Computed values

TiSSe, 2D sheet, fixed MoSSe cell by r2SCAN → ionization potential 5.81 eV
ordered MoSe0.75Te1.25 (P3m1, trigonal) by LDA (remark: doubtful: it includes the strain energy of another functional's geometry) → formation energy -0.37 eV per atom